* tetragonal titanium trialuminide (I4/mmm), Ag atom occupying a Ti lattice site, rich conditions defined by equilibrium with the elemental solids or by vacancy formation energies falling to zero, other intermetallic or compound phases disregarded: RPBE on r2SCAN geometries (remark: not checked against measurements) solution energy (Ti-rich, Ag from bulk Ag) 1.98 eV, solution energy (Al-rich, Ag from bulk Ag) 0.43 eV